First-principles data

We ran OFR2 on AlCo₇ in Fm3̄m, cubic and found that its magnetic moment per atom is 1.31 μ_B/atom.

When PdNi₂O₄ in Cmmm, orthorhombic is calculated with r²SCAN+rVV10 (remark: not the ground state), the magnetic moment per atom is 0.57 μ_B/atom.

When MnNbRb₂F₆ in Fm3̄m, cubic is calculated with TPSSh (remark: doubtful: a reported test of magnetic order or of stability may not show what is said of it), the magnetic moment per atom is 0.20 μ_B/atom.

When AlFe in Imma, orthorhombic is calculated with r2SCAN, the magnetic moment per atom is 1.09 μ_B/atom.

When CrYO₃ in R3̄c, rhombohedral (same cell size and shape as LaCrO₃) is calculated with HSE06, the magnetic moment per atom is 0.60 μ_B/atom.

When CuPdMnGe₂ in I4̄m2, tetragonal is calculated with HSE03, the magnetic moment per atom is 0.80 μ_B/atom.

We ran r2SCAN on Ga₂FeS₄ in P4̄2m, tetragonal (same cell size and shape as FeGa₂Se₄) and found that its magnetic moment per atom is 0.57 μ_B/atom.

When Co₄MoTa in F4̄3m, cubic (same cell size and shape as HfMoCo₄) is calculated with HSE06, the magnetic moment per atom is 1.34 μ_B/atom.

We ran LDA on Fe₄VMg in F4̄3m, cubic (same cell size and shape as MgTiFe₄) (remark: doubtful) and found that its magnetic moment per atom is 0.96 μ_B/atom.

When AgFeBa₂O₆ in Fm3̄m, cubic is calculated with HSE06 (remark: not the ground state), the magnetic moment per atom is 0.32 μ_B/atom.

When FeCl₄ in Cmmm, orthorhombic is calculated with r²SCAN+rVV10, the magnetic moment per atom is 0.00 μ_B/atom.

When Pd₂CuV in F222, orthorhombic is calculated with optB86b-vdW, the magnetic moment per atom is 0.29 μ_B/atom.